Simulation summary

- Ba2Mg2CuP3 (P63/mmc): r2SCAN hydrostatic pressure coefficient of the energy gap -21.5 meV/GPa, calculated change in band gap per unit volumetric strain 1.24 eV, calculated logarithmic volume derivative of the minimum direct bandgap 0.01 eV, bulk modulus 57.6 GPa